Task: estimate the r2SCAN+rVV10 result for the band of the bend of OH bonded to Si (one mode per cell) at the reacting site after the step Hf-O-H* + Hf(NMe2)4 → Hf-O-Hf(NMe2)3* + HNMe2 (earlier: HfCl4 binds at O-H and loses Cl as HCl, then H2O replaces the grafted group's Cl with OH, releasing HCl (three times)) on α-cristobalite SiO2(101) surface with 4.9 single silanol groups per nm² (A_cell = 1.6 nm²) (remark: not checked against measurements; the product may have lower forms).
Answer: per-cell infrared absorption intensity for light polarized normal to the surface 11 km/mol